At the PBEsol on HSE06 geometries level, a vacancy of Ge next to interstitial H in diamond-cubic Ge in Fd-3m (at the measured lattice, charge 0, spin 1/2, about Cs symmetry, nucleus: Ge with 4 Ge at 2.45 Å, 4.14 Å from the atom with the most spin) (remark: probably depends on the cell's size; sensitive to the k-mesh; rough, as it's sensitive to the k-mesh; the isotropic part lacks core polarization) shows an isotropic ⁷³Ge hyperfine coupling a of -5.21 MHz and an axial ⁷³Ge hyperfine coupling b (A∥ = a + 2b) of -1.64 MHz.
According to r²SCAN on HSE06 geometries, germanium-site scandium (Sc_Ge) in rutile germanium oxide in P42/mnm, No. 136 (charge 0, spin 1/2, about Cs symmetry, nucleus: Ge with 6 O at 1.81 to 1.95 Å, 1.95 Å from the atom with the most spin) (remark: the isotropic part lacks core polarization) has an isotropic ⁷³Ge hyperfine coupling a of 6.94 MHz and an axial ⁷³Ge hyperfine coupling b (A∥ = a + 2b) of 0.18 MHz.